a free-standing (100) film of 6 cation layers cut from monoclinic (P21/c) ZrO2, with 1 × (O replaced by 2 Cl) on each face per 28 Å² cell | r2SCAN on r2SCAN+rVV10 geometries (remark: not checked against measurements) | surface formation energy (mean of both faces, relative to the crystal and free HCl and H2O at 0 K): 0.93 J/m^2 | ΔE vs. bulk m-phase (P21/c) and free HCl and H₂O at 0 K: 269.2 meV per cation | substitution energy per O replaced with 2 Cl, relative to the clean slab, with HCl as reactant and H₂O as by-product (negative if exothermic): -1.377 eV | absolute vacuum-level difference between the two surfaces: 0.00 eV
free-standing (111) slab of polar orthorhombic (Pca21) HfO₂ with 3 cation layers, polar c axis, OH⁻ groups added to the positive face and H⁺ ions to the negative face, 1 of each per 45 Å² surface cell | PBEsol on r2SCAN+rVV10 geometries (remark: not checked against measurements) | surface formation energy (mean of both faces, relative to the crystal and free H2O at 0 K): 1.00 J/m^2 | energy with respect to the bulk monoclinic (P21/c) phase and isolated H₂O at 0 K: 529.1 meV per cation | parent-crystal ΔE vs. bulk monoclinic (P21/c): 60.0 meV per cation | energy of reaction of the pristine film with H₂O, per charge pair formed on its faces (negative if exothermic): -1.916 eV
isolated slab with 6 metal-atom layers built from bulk antipolar Pbca Hf₀.₅Zr₀.₅O₂ in the (001) orientation, indexed with a = 10.0 Å, b = 5.2 Å, c = 5.1 Å, alternating Hf/Zr planes, +3% in-plane biaxial strain, unpassivated | one-shot HSE06 on r2SCAN+rVV10 orbitals and geometries (remark: not checked against measurements) | surface formation energy (mean of both faces, relative to the equally strained crystal): 1.49 J/m^2 | excess energy over the strain-free bulk monoclinic polymorph (P21/c): 581.6 meV per cation | excess energy of the equally strained parent bulk over the zero-strain bulk monoclinic polymorph (P21/c): 149.0 meV per cation
a free-standing (100) film of 5 cation layers cut from brookite (Pbca) TiO2, indexed on a 9.2 × 5.4 × 5.1 Å cell, bare | r2SCAN+rVV10 (remark: not checked against measurements) | surface formation energy (mean of both faces): 1.39 J/m^2 | absolute vacuum-level difference between the two surfaces: 0.17 eV